Computed values

PBEsol+DMFT gives La2Ni2Ag in Cmmm a largest screened d-shell local moment in the paramagnetic phase of 0.061 μB, a largest unscreened (instantaneous) d-shell local moment of 0.997 μB and an effective mass enhancement of 1.139.

PBEsol+DMFT predicts that IrFe$_{5}$ in Amm2 has a largest screened d-shell local moment in the paramagnetic phase of 0.509 μB, a largest unscreened (instantaneous) d-shell local moment of 1.940 μB and an effective mass enhancement of 1.626.

PBEsol+DMFT gives D019 Ti3Sn in P63/mmc a largest screened d-shell local moment in the paramagnetic phase of 0.247 μB, a largest unscreened (instantaneous) d-shell local moment of 1.692 μB and an effective mass enhancement of 1.295.

PBEsol+DMFT gives CoW$_{6}$Ta in P4/mmm a largest screened d-shell local moment in the paramagnetic phase of 0.903 μB, a largest unscreened (instantaneous) d-shell local moment of 1.643 μB and an effective mass enhancement of 1.697.

PBEsol+DMFT gives Rh$_{5}$Ta in Cmmm ((010) in-plane biaxial strain of -0.5%) a largest screened d-shell local moment in the paramagnetic phase of 0.089 μB, a largest unscreened (instantaneous) d-shell local moment of 1.282 μB and an effective mass enhancement of 1.171.

PBEsol+DMFT gives Co$_{4}$FeCr$_{3}$ in I4/mmm ((001) in-plane biaxial strain of +1.5%) a largest screened d-shell local moment in the paramagnetic phase of 1.017 μB, a largest unscreened (instantaneous) d-shell local moment of 2.080 μB and an effective mass enhancement of 1.747.

PBEsol+DMFT gives Pd$_{5}$Fe$_{2}$ in C2/c (-1.6% [010] uniaxial strain) a largest screened d-shell local moment in the paramagnetic phase of 2.935 μB and a largest unscreened (instantaneous) d-shell local moment of 3.051 μB.

PBEsol+DMFT predicts that Zn$_{7}$Ni in Fm$\bar{3}$m has a largest screened d-shell local moment in the paramagnetic phase of 0.022 μB, a largest unscreened (instantaneous) d-shell local moment of 0.882 μB and an effective mass enhancement of 1.063.